Simulation summary

Task: estimate the DFT-PBE result for AuNa5O2S (space group #123).
Answer: hole effective mass (harmonic mean over directions) 1.469 m0

Task: estimate the DFT-PBE result for cesium aluminum selenide (CsAlSe2) (space group #227) (remark: doubtful).
Answer: hole effective mass (harmonic mean over directions) 0.791 m0

Task: estimate the rVV10 result for tungsten chromium oxide (WCr3O12) (space group #6).
Answer: hole effective mass (harmonic mean over directions) 2.292 m0

Task: estimate the DFT-PBEsol result for sillimanite (Al2SiO5) (space group #62) (-3% (100) biaxial strain).
Answer: hole effective mass (harmonic mean over directions) 2.551 m0, E(ε) − E(0) 19.55 meV/atom and ⟨σ∥⟩ (tension positive) -9.945 GPa

Q: What does DFT (LDA) give for manganese(II) iodide (MnI2) (space group #12) (uniaxial strain ε = +1.2% along [010])?
A: The hole effective mass (harmonic mean over directions) is 0.657 m0, the maximum spin magnetic moment on a single atom is 4.169 μB, the E(ε) − E(0) is 0.696 meV/atom and the σ (uniaxial, tension positive) is 0.597 GPa.
In experiments on unstrained MnI2 (hexagonal, P-3m1), the ordered moment is 4.6 μB (for Mn, neutron diffraction).

Task: estimate the DFT-PBE result for hafnium germanate (HfGeO4) (space group #65).
Answer: hole effective mass (harmonic mean over directions) 1.724 m0, arithmetic mean of the Voigt and Reuss shear moduli 110.2 GPa, Hill Young's modulus EH 281.0 GPa, Poisson's ratio from the Hill-averaged bulk and shear moduli 0.274 and polycrystalline P-wave velocity 6.768 km/s

Q: What does optB86b-vdW give for Ge2Sc2Te5 (space group #164) (uniaxial strain ε = +2% along [1-100])?
A: The hole effective mass (harmonic mean over directions) is 0.652 m0.

Q: What does DFT-PBEsol give for SnTeO4 (space group #62)?
A: The hole effective mass (harmonic mean over directions) is 1.765 m0.

Task: estimate the DFT-PBE result for AlGaAsSb (space group #160) (cell parameters taken from GaAlPSb).
Answer: hole effective mass (harmonic mean over directions) 0.130 m0

Task: estimate the PBE+D3(BJ) result for MoW3S8 (space group Imm2) (+0.8% biaxial strain in the (001) plane).
Answer: hole effective mass (harmonic mean over directions) 0.676 m0, E(ε) − E(0) 0.927 meV/atom and ⟨σ∥⟩ (tension positive) 1.210 GPa

Task: estimate the DFT-PBE result for potassium palladium carbide (K2PdC2) (space group #164) (-2.25% biaxial strain in (10-10), no Poisson relaxation) (remark: doubtful).
Answer: hole effective mass (harmonic mean over directions) 0.672 m0

Task: estimate the DFT-PBE result for B2Te5 (space group I4/m).
Answer: hole effective mass (harmonic mean over directions) 0.342 m0